First-principles data

- monoclinic V4Se3S5 [Cm]: r2SCAN+D3(BJ) density 4.393 g/cm³, mean distance to the nearest neighbour 2.359 Å, lattice constant a 11.44 Å, lattice constant b 6.575 Å, lattice constant c 7.197 Å, β of the conventional cell 122.9 °
- tetragonal MnFe5P [P4/mmm]: DFT-PBEsol (remark: doubtful) density 7.908 g/cm³, mean distance to the nearest neighbour 2.294 Å, lattice constant a 3.551 Å, lattice constant c 6.081 Å, mean distance from the Fe site to its first shell of neighbours 2.375 Å
- triclinic BaAg2HfSe3S [P1]: DFT-PBEsol density 6.308 g/cm³, mean distance to the nearest neighbour 2.578 Å, lattice constant a 6.418 Å, lattice constant b 6.444 Å, lattice constant c 6.650 Å, mean distance from Se to its 2 nearest neighbours 2.546 Å
- monoclinic RhAs2 [P21/c]: DFT-r2SCAN density 8.009 g/cm³, mean distance to the nearest neighbour 2.437 Å, lattice constant a 6.092 Å, lattice constant b 6.105 Å, lattice constant c 6.178 Å, β of the conventional cell 114.2 °; vs measured: density = 8.15 g/cm³ (arsenopyrite, 298 K)
- orthorhombic Ag4Zn2Al [Cmmm]: DFT-r2SCAN density 8.254 g/cm³, mean distance to the nearest neighbour 2.700 Å
- chalcopyrite CuGaS2 [I-42d]: DFT-r2SCAN density 4.407 g/cm³, mean distance to the nearest neighbour 2.294 Å, lattice constant a 5.320 Å, lattice constant c 10.51 Å, mean distance from S to its 4 nearest neighbours 2.294 Å; vs measured: density = 4.35 g/cm³ (gallite, calculated from X-ray cell), a = 5.347, c = 10.474 Å (chalcopyrite, 298 K)
- monoclinic LiAuSb2 [C2/m]: DFT-r2SCAN density 8.354 g/cm³, mean distance to the nearest neighbour 2.787 Å, lattice constant a 7.476 Å, lattice constant b 4.319 Å, lattice constant c 5.509 Å, β of the conventional cell 90.08 °
- tetragonal Al2NP [P-4m2]: DFT-r2SCAN density 2.793 g/cm³, mean distance to the nearest neighbour 2.094 Å, lattice constant a 3.529 Å, lattice constant c 9.445 Å, mean distance from the Al site to its 4 nearest neighbours 2.137 Å
- tetragonal MnZnSe2 [P-4m2]: rVV10 (remark: not the ground state) density 4.891 g/cm³, mean distance to the nearest neighbour 2.575 Å, lattice constant a 4.229 Å, lattice constant c 5.281 Å, mean distance from the Zn site to its 8 nearest neighbours 2.783 Å; vs measured: Zn0.5Mn0.5Se (alloy, wurtzite, P63mc): density = 4.7869 g/cm³ (X-ray density, X-ray diffraction)
- monoclinic Cs2Rb2I3Br [Cm]: DFT-r2SCAN density 3.575 g/cm³, mean distance to the nearest neighbour 3.662 Å, lattice constant a 20.41 Å, lattice constant b 5.108 Å, lattice constant c 8.870 Å, β of the conventional cell 115.7 °
- MoRu3Si2 [P4/mmm]: DFT-r2SCAN density 9.653 g/cm³, mean distance to the nearest neighbour 2.518 Å, lattice constant a 2.869 Å, lattice constant c 9.513 Å, mean distance from the Mo site to its 14 nearest neighbours 2.859 Å
- orthorhombic PtAl7 [Fmmm]: DFT-r2SCAN density 5.194 g/cm³, mean distance to the nearest neighbour 2.757 Å, lattice constant a 5.696 Å, lattice constant b 7.770 Å, lattice constant c 11.09 Å, mean distance from the Pt site to its 12 nearest neighbours 2.784 Å
- tetragonal SrZn2CdGa [I4mm]: DFT-r2SCAN density 6.092 g/cm³, mean distance to the nearest neighbour 2.759 Å, lattice constant a 4.442 Å, lattice constant c 11.07 Å, mean distance from the Cd site to its 5 nearest neighbours 2.712 Å
- ScTiInAl [I4/mmm]: DFT-r2SCAN density 5.047 g/cm³, mean distance to the nearest neighbour 2.937 Å, lattice constant a 4.244 Å, lattice constant c 17.15 Å, mean distance from the Ti site to its 12 nearest neighbours 3.012 Å
- monoclinic FeIr3Rh [Cm]: DFT-r2SCAN (remark: not the ground state) density 17.71 g/cm³, mean distance to the nearest neighbour 2.661 Å, lattice constant a 8.483 Å, lattice constant b 3.827 Å, lattice constant c 5.994 Å, β of the conventional cell 134.9 °
- K2BaO2 [P-3m1]: DFT-HSE06 density 3.773 g/cm³, mean distance to the nearest neighbour 2.647 Å, lattice constant a 4.087 Å, lattice constant c 7.531 Å, mean distance from the K site to its 4 nearest neighbours 2.774 Å